In2Ga3AlN6 (space group Cm), -0.75% biaxial strain in the (100) plane; GFN1-xTB (tight binding); strain energy per atom: 0.894 meV per atom; direction-averaged in-plane stress σ_ip (positive for tension): -1.362 GPa